Computed values

## orthorhombic In₃PAs₂ [Immm]
RPA@r2SCAN results
formation energy per atom: -0.08 eV per atom

## V2Ir3Hg [P4/mmm]
PBEsol results
formation energy per atom: -0.27 eV per atom

## Y2AsSb [P-6m2]
PET-MAD-S 1.6 (machine-learned potential) results
formation energy per atom: -1.54 eV per atom

## tetragonal Pd₂Ni₂GeSi [P4mm]
LDA results
remark: doubtful: it includes the strain energy of another functional's geometry
formation energy per atom: -0.61 eV per atom